Computed values

At the PBEsol level, KNa3I4 (potassium sodium iodide) in #65 shows a lowest ω_opt(Γ) (< 0 if imaginary) of 32.33 cm-1.
According to HSE06, V4W intermetallic in #87 has a lowest ω_opt(Γ) (< 0 if imaginary) of 167.4 cm-1.
According to PET-MAD-S 1.6 (machine-learned potential), SrSnF6 (strontium tin fluoride) in #148 (remark: doubtful: it relaxed to a cell whose proportions differ from the given one's by over 8%) has a lowest ω_opt(Γ) (< 0 if imaginary) of 77.71 cm-1.
According to HSE06, CdAuF5 (cadmium gold fluoride) in #2 has a lowest ω_opt(Γ) (< 0 if imaginary) of 61.59 cm-1.